Computed values

Cleavage through a sheet of Sn on Fe sites in the (110) plane of Fe (space group Im-3m) (4.55 Sn per nm² or 1 per 4 primitive cells of the plane, neutral cell, cut between atomic planes 1.97 Å apart) was studied in PBEsol (remark: not checked against measurements), where its change in rigid work of separation per Sn atom relative to the pure crystal equals -1.62 eV, its theoretical cohesive strength for rigid-block separation equals 33.3 GPa and its relative change in peak traction with respect to the pure crystal equals -17.6 %.
Within PBEsol, (0001) cleavage through a layer of substitutional Sn on Co sites in Co (space group P63/mmc) (Γ_Sn = 4.78 nm⁻² (1 per 4 primitive 2D cells), cell charge q = 0, cleaved between atomic planes spaced by 1.98 Å) (remark: not checked against measurements) is found to have a change in rigid work of separation per Sn atom relative to the pure crystal of -1.36 eV, a theoretical cohesive strength for rigid-block separation of 30.0 GPa and a relative change in peak traction with respect to the pure crystal of -17.4 %.